Nd₂O₄Pd [I4/mmm] by r2SCAN -> ρ 7.68 g/cm³, E_compound − E_competing phases 55 meV atom⁻¹, density of states at the Fermi energy 0.34 per eV per atom; vs measured: density = 7.654 g/cm³ (X-ray density, X-ray powder diffraction)